DFT results

Compound, Symmetry, System, Functional, Remark, Result
alpha-quartz silicon(IV) oxide, -, "interstitial K atom complexed with C on the O site, ground-state configuration in each charge state", r²SCAN, the supercell may bias an open shell's anisotropy; not checked against measurements, "dE_f/dε for biaxial strain in the (001) plane, tension positive, q = 0 -143 meV/%; strain derivative of the defect formation energy for uniaxial stress along [100] (tensile strain positive), charge state 0, minimum over defect orientations -79 meV/%; strain sensitivity of the defect formation energy under [100] uniaxial tensile stress, signed maximum over orientations (q = 0) -22 meV/%"
hexagonal germanium oxide, -, "interstitial H atom complexed with N on the O site, ground-state configuration in each charge state", DD-r2SCAN, the supercell may bias an open shell's anisotropy; not checked against measurements, "strain derivative of the defect formation energy, dE_f/dε, for biaxial tension in the (001) plane, q = +1, E_F at the VBM 1 meV/%; dE_f/dε for uniaxial stress ∥ [100] (ε > 0 in tension, q = +1, E_F = E_VBM, min. over orientations) -16 meV/%; formation energy change per unit tensile strain under [100] uniaxial stress, highest value over orientations, q = +1, E_F at the valence band maximum 12 meV/%"
θ-Al2O3, C2/m, "Hf on Al's site next to a vacancy of Al, in its lowest form at each charge", r²SCAN, the spin is unsure; the supercell may bias an open shell's anisotropy; not checked against measurements, "dE_f/dε for biaxial strain in the (001) plane, tension positive, q = 0 -155 meV/%; strain derivative of the defect formation energy under uniaxial tension along [100], charge state 0 -197 meV/%"
β-gallia, C2/m, "Zn on the Ga site complexed with Ca on the Ga site, ground-state configuration in each charge state", HSE06, the supercell may bias an open shell's anisotropy; not checked against measurements, "strain derivative of the defect formation energy, dE_f/dε, for biaxial tension in the (001) plane, q = -1, E_F at the VBM -313 meV/%; strain derivative of the defect formation energy under uniaxial tension along [100], charge state -1, Fermi level at the VBM -77 meV/%"
monoclinic hafnium dioxide, P2₁/c, "Zr on the Hf site complexed with F on the O site, ground-state configuration in each charge state", r²SCAN, the supercell may bias an open shell's anisotropy; not checked against measurements, "dE_f/dε for biaxial strain in the (001) plane, tension positive, q = 0 -32 meV/%; strain derivative of the defect formation energy under uniaxial tension along [100], charge state 0 -34 meV/%"
sinoite (disilicon dinitride oxide), -, "N-on-O antisite complexed with Al on the Si site, ground-state configuration in each charge state", DD-r2SCAN, the supercell may bias an open shell's anisotropy; not checked against measurements, "dE_f/dε for biaxial strain in the (001) plane, tension positive, q = 0 -165 meV/%; strain derivative of the defect formation energy under uniaxial tension along [100], charge state 0 -54 meV/%"
cubic Sc2O3, Ia-3, "F on O's site next to N on O's site, in its lowest form at each charge", DD-r2SCAN, the supercell may bias an open shell's anisotropy; not checked against measurements, "(dE_f/dε_∥)_min over orientations, (001) biaxial strain, tension positive, q = +1, E_F = E_VBM -65 meV/%; (dE_f/dε_∥)_max over orientations, (001) biaxial strain, tension positive, q = +1, E_F = E_VBM -19 meV/%; dE_f/dε for uniaxial stress ∥ [110] (ε > 0 in tension, q = +1, E_F = E_VBM, min. over orientations) -38 meV/%; formation energy change per unit tensile strain under [110] uniaxial stress, highest value over orientations, q = +1, E_F at the valence band maximum -1 meV/%"
baddeleyite (zirconium oxide), -, "Sr on the Zr site complexed with N on the O site, ground-state configuration in each charge state", r²SCAN, the supercell may bias an open shell's anisotropy; not checked against measurements, "strain derivative of the defect formation energy, dE_f/dε, for biaxial tension in the (001) plane, q = +2, E_F at the VBM -145 meV/%; strain derivative of the defect formation energy under uniaxial tension along [100], charge state +2, Fermi level at the VBM -66 meV/%"
rutile SnO2, P42/mnm, "Ir on Sn's site, in its lowest form at each charge", DD-r2SCAN, the supercell may bias an open shell's anisotropy; not checked against measurements, "dE_f/dε for biaxial strain in the (001) plane, tension positive, q = 0 87 meV/%; strain derivative of the defect formation energy under uniaxial tension along [100], charge state 0 17 meV/%"
fluorite calcium difluoride, -, "O on the F site complexed with La on the Ca site, ground-state configuration in each charge state", r²SCAN, the supercell may bias an open shell's anisotropy; not checked against measurements, "(dE_f/dε_∥)_min over orientations, (001) biaxial strain, tension positive, q = +1, E_F = E_VBM -146 meV/%; (dE_f/dε_∥)_max over orientations, (001) biaxial strain, tension positive, q = +1, E_F = E_VBM -76 meV/%; dE_f/dε for uniaxial stress ∥ [110] (ε > 0 in tension, q = +1, E_F = E_VBM, min. over orientations) -39 meV/%; formation energy change per unit tensile strain under [110] uniaxial stress, highest value over orientations, q = +1, E_F at the valence band maximum -19 meV/%"
rhombohedral LaAlO3, R-3c, "Mg on Al's site next to Si on Al's site, in its lowest form at each charge", HSE06, "rough, as the host's stress is far from linear; the supercell may bias an open shell's anisotropy; not checked against measurements", "strain derivative of the defect formation energy, dE_f/dε, for biaxial tension in the (001) plane, q = +2, E_F at the VBM -164 meV/%; dE_f/dε for uniaxial stress ∥ [100] (ε > 0 in tension, q = +2, E_F = E_VBM, min. over orientations) -47 meV/%; formation energy change per unit tensile strain under [100] uniaxial stress, highest value over orientations, q = +2, E_F at the valence band maximum -19 meV/%"
beta-trisilicon tetranitride, -, "Mg on the Si site complexed with B on the Si site, ground-state configuration in each charge state", r²SCAN, the supercell may bias an open shell's anisotropy; not checked against measurements, "strain derivative of the defect formation energy, dE_f/dε, for biaxial tension in the (001) plane, q = -2, E_F at the VBM -82 meV/%; dE_f/dε for uniaxial stress ∥ [100] (ε > 0 in tension, q = -2, E_F = E_VBM, min. over orientations) -74 meV/%; formation energy change per unit tensile strain under [100] uniaxial stress, highest value over orientations, q = -2, E_F at the valence band maximum 23 meV/%"